First-principles data

[PBEsol on r2SCAN geometries] niobium disilicide (NbSi2) [P6_222], Pt diffusion via vacancies, Si-site substitutional–vacancy pair, vacancy also on the Si site (remark: not checked against measurements; activation energies built on it missed their lab check): migration energy along [001] = 0.91 eV, Em (3D), upper bound = 1.07 eV, peak energy of the highest impurity–vacancy exchange step, measured from the most strongly bound impurity–vacancy pair = 0.79 eV
[RPBE//r2SCAN+rVV10] bare MgO(100), etch step SF4(g) → F (on 1 Mg) + SF3 (on 2 Mg and 1 O), with the surface's Mg-O parted (SF4 breaking its S-F bond), 1.41 nm² cell (remark: not checked against measurements; a barrierless path may exist; the path starts from an adduct; the saddle covers only a later part of the step): energy barrier from the adsorbed reactants to the transition state = 0.54 eV, transition-state energy relative to the separated reactants = 0.17 eV
[r2SCAN+rVV10] bilayer of GaSe-type GaInS2 (S-Ga-In-S from the bottom) in AbbA BaaB stacking, atomic planes listed from the bottom, A/B/C for anions and a/b/c for cations (remark: not checked against measurements): calculated band gap Eg = 1.87 eV
[ωB97X-D3(BJ)] Ti(CH3)Cl3···HCOOH precursor complex on the gas-phase protolysis pathway to Ti(HCOO)(CH3)Cl2 + HCl, multiplicity = 1: ΔS(298 K, 1 bar) relative to separated reactants = -155.8 J/(mol K), q_Hirshfeld (first reactant fragment) = -0.17 e
[r2SCAN] amorphous In-Zn oxide (In:Zn = 1:2), O atom (bonded to 3 In and 1 Zn at 2.03 to 2.24 Å), defect-free, quenched sample 3 (remark: such values missed their lab check; a learned potential made the glass): C_Q(¹⁷O) = -2.61 MHz, asymmetry ηQ of the quadrupole coupling tensor = 0.58
[HSE06 on r2SCAN geometries] indium zinc oxide (amorphous, 5 In per 1 Zn), O atom (bonded to 2 In and 2 Zn at 1.93 to 2.49 Å), melt-quench model no. 7, without defects (remark: such values missed their lab check; a learned potential made the glass): C_Q(¹⁷O) = -3.02 MHz
[TASK] Ti on Si's site near the interface of pseudomorphic Si0.75Ge0.25 on Si(001), Δz = 2.0 Å into Si from interface 1, site with coordination 4 (all Si) (remark: one site in one model): (0/-1) charge transition level above the VBM of Si0.75Ge0.25 = 0.63 eV
[BEEF-vdW on rescaled rev-vdW-DF2 geometries] In in place of one Ti atom 4.6 Å below the Si/Ti-terminated C54-TiSi2(131) surface, axes a < b < c (remark: the same calculation in rev-vdW-DF2 missed its lab check on pure metals): ΔE_sub (In from InH3(g) − 3/2 H2(g), Ti to Ti(s)) = 1.94 eV
[optB88-vdW on rev-vdW-DF2 geometries] bare WC(0001), ending in W, ordered monolayer of the phosphonic acid C6H7O3P (R-PO(OH)2 → RPO3H* + ½ H2, R = phenyl), 4.55 molecules/nm², 2 per cell (remark: not checked against measurements; noisy by about 0.05 eV): WF of the uncoated surface = 5.10 eV
[RPBE] adsorbed Ti monomer on W(110) stretched biaxially by 1.5% (remark: the same calculation in r2SCAN+rVV10 missed its lab check on metal adatoms): adsorption energy referenced to the isolated gas-phase atom (negative if bound) = -5.051 eV
[rev-vdW-DF2] cleavage of hydrogen from surface-bound CH2CH, with C2H2 and H both staying adsorbed, on Ni2Al3(10-11) terminated by aluminum: dTS(C-H), breaking bond = 1.81 Å, ν_imag of the transition state (magnitude, slab frozen) = 669 cm^-1, net Bader charge on the adsorbate in the activated complex = -2.40 e, ZPE correction to Ea,fwd = -0.11 eV
[harmonic transition-state theory on RPBE//rev-vdW-DF2] reaction SiH3CH3* → CH3* + SiH3* on Si-terminated IrSi(011) (axes b < a < c) precovered with 8.9 CH3 per nm², simulation cell of 1.57 nm² in the surface plane (remark: the layer has a lower arrangement that the search missed; the barrier may be too high, as the path starts above the reactants' lowest state; counts from the reactant's rearranged layer; the top may be too high, as its layer is in a higher form than the reactant's; the barrier may be too low, as DFT didn't follow the whole path): log10 of the backward rate constant in site⁻¹ s⁻¹ at 300 °C and unit coverages = 0.2, log10 γ (reaction probability per gas-phase collision with the surface, no blocking by the layer, 300 °C) = -34.7
[r2SCAN+rVV10] amorphous La2Si2O7 network, reaction Si-O + NH3 → Si-NH2 + H-O of one molecule with one Si-O bond, at one 1.64 Å bond picked for a low product, with the attacked Si bonded to 4 O, and the leaving O to 1 Si and 2 La at angles of 86° and 165° to the bond, with the molecule beside it, before it reacts (remark: a learned potential made the glass; other bonds change too): Si–O distance (attacked atom to leaving atom) = 1.63 Å, d(Si–N) between the attacked atom and the N from the molecule = 5.20 Å, distance d(N–H) between the molecule's N and the H being transferred = 1.02 Å, distance between the leaving O and the transferred H = 4.39 Å
[r2SCAN] H interstitial in an amorphous In-Nb mixed oxide (In:Nb = 5:1 by moles of metal), q = +1, O–H group with O–In = 2.19, 2.22, 2.29 Å and H···O = 1.57 Å to the next O (remark: a learned potential made the glass; this method's wavenumbers just missed their lab check): harmonic O-H stretching frequency = 2932 cm^-1, length of the O–H bond = 1.004 Å, QTAIM charge of H = 0.63 e
[harmonic transition-state theory on rev-vdW-DF2] cleavage of adsorbed SiH2Cl2 to adsorbed SiH2Cl plus adsorbed Cl on Ni/Si-terminated NiSi(111) precovered to 1.9 dmap per nm², 1.54 nm² cell, dmap: 1-dimethylamino-2-propoxide (remark: this method missed its lab check on clean surfaces' barriers; the layer has a lower arrangement that the search missed; the barrier may be too high, as the path starts above the reactants' lowest state; only an estimate, as no saddle converged): log10 of the backward rate constant in site⁻¹ s⁻¹ at 300 °C and unit coverages = -3.7, log10 γ (reaction probability per gas-phase collision with the surface, no blocking by the layer, 300 °C) = -5.7
[optB88-vdW on rev-vdW-DF2 geometries] bare (110)-oriented RuAl surface, ordered monolayer of the carboxylic acid C11H5F17O2 (R-COOH → RCOO* + ½ H2, R = 1H,1H,2H,2H-perfluorodecyl), 3.19 molecules/nm², 2 per cell (remark: not checked against measurements; r2SCAN+rVV10's magnetism here may be an artefact): average reaction energy per adsorbate (uncoated surface and gas as reference, negative = favourable) = -2.46 eV